Simulation summary

MeOH adsorbed on hydroxylated tetragonal SrTiO3(001), SrO-ended, with 3.3 OH that bridge two Sr and 3.3 lattice OH per nm², coverage 0.83 per nm², intact | r2SCAN+rVV10 (remark: the real surface's reconstruction is left out; the surface is metastable, as it has a lower form) | minimum O-Sr distance between adsorbate O and surface Sr: 2.64 Å | shortest H···O hydrogen-bond distance in O-H···O, adsorbate as donor: 1.67 Å | largest-magnitude change in O-H bond length on adsorption (signed): 0.046 Å | largest-magnitude change in C-H bond length on adsorption (signed): 0.005 Å | largest-magnitude change in C-O bond length on adsorption (signed): 0.000 Å